DFT results

Q: What does r2SCAN+U give for AgBiCo2F8 (Cmmm, #65)?
A: The mean Bader basin volume (Ag) is 18.9 Å³, the mean Bader basin volume (Bi) is 17.2 Å³, the mean Bader basin volume (Co) is 9.8 Å³ and the mean Bader basin volume (F) is 14.9 Å³.

Task: estimate the r2SCAN result for Pr3Zn11 (Immm, #71).
Answer: mean Bader basin volume (Pr) 21.1 Å³ and mean Bader basin volume (Zn) 18.1 Å³

Q: What does r2SCAN give for CsGaHP3O10 (C2)?
A: The mean Bader basin volume (Cs) is 37.5 Å³, the mean Bader basin volume (Ga) is 6.7 Å³, the mean Bader basin volume (H) is 1.1 Å³, the mean Bader basin volume (P) is 2.9 Å³ and the mean Bader basin volume (O) is 16.5 Å³.

Q: What does r2SCAN give for Bi2O9PbTa2 (Cmcm, #63)?
A: The mean Bader basin volume (Pb) is 18.2 Å³, the mean Bader basin volume (Bi) is 19.2 Å³, the mean Bader basin volume (Ta) is 9.0 Å³ and the mean Bader basin volume (O) is 13.1 Å³.

Task: estimate the r2SCAN result for GdO2TeY (I4mm, #107).
Answer: mean Bader basin volume (Gd) 16.0 Å³, mean Bader basin volume (Y) 14.0 Å³, mean Bader basin volume (O) 13.1 Å³ and mean Bader basin volume (Te) 41.2 Å³

Task: estimate the r2SCAN result for CuNi3 (Imm2, #44).
Answer: mean Bader basin volume (Ni) 10.8 Å³ and mean Bader basin volume (Cu) 10.5 Å³

Q: What does r2SCAN+rVV10 give for Cl4Te (C2/c, #15)?
A: The mean Bader basin volume (Te) is 18.1 Å³ and the mean Bader basin volume (Cl) is 31.7 Å³.

Q: What does r2SCAN give for Sr3Au3Si (C2/m)?
A: The mean Bader basin volume (Sr) is 20.6 Å³, the mean Bader basin volume (Au) is 35.6 Å³ and the mean Bader basin volume (Si) is 24.7 Å³.

Q: What does r2SCAN give for AlLaMgNi (Amm2, #38)?
A: The mean Bader basin volume (La) is 24.6 Å³, the mean Bader basin volume (Mg) is 8.1 Å³, the mean Bader basin volume (Ni) is 28.0 Å³ and the mean Bader basin volume (Al) is 21.1 Å³.

Task: estimate the r2SCAN result for GaMnSi (I4/mmm, #139).
Answer: mean Bader basin volume (Mn) 11.7 Å³, mean Bader basin volume (Ga) 17.0 Å³ and mean Bader basin volume (Si) 10.8 Å³

Task: estimate the r2SCAN result for As2O8Tl2Zr (P-3, #147).
Answer: mean Bader basin volume (Tl) 31.6 Å³, mean Bader basin volume (Zr) 10.1 Å³, mean Bader basin volume (As) 7.5 Å³ and mean Bader basin volume (O) 16.6 Å³

Task: estimate the r2SCAN+U result for columbite CoNb2O6.
Answer: mean Bader basin volume (Co) 9.0 Å³, mean Bader basin volume (Nb) 9.2 Å³ and mean Bader basin volume (O) 12.5 Å³

Q: What does r2SCAN give for NaSm(SeO3)(SeO4) (P21/c)?
A: The mean Bader basin volume (Na) is 8.9 Å³, the mean Bader basin volume (Sm) is 14.8 Å³, the mean Bader basin volume (Se) is 12.0 Å³ and the mean Bader basin volume (O) is 14.9 Å³.

Task: estimate the r2SCAN+rVV10 result for CsK2In3Br6 (C2/m).
Answer: mean Bader basin volume (Cs) 34.5 Å³, mean Bader basin volume (K) 21.2 Å³, mean Bader basin volume (In) 30.8 Å³ and mean Bader basin volume (Br) 39.0 Å³

Task: estimate the r2SCAN result for AgLaMg (P-62m, #189).
Answer: mean Bader basin volume (La) 26.6 Å³, mean Bader basin volume (Mg) 12.0 Å³ and mean Bader basin volume (Ag) 40.4 Å³

Task: estimate the r2SCAN result for HfZrAs (P-62m).
Answer: mean Bader basin volume (Hf) 17.2 Å³, mean Bader basin volume (Zr) 17.1 Å³ and mean Bader basin volume (As) 23.9 Å³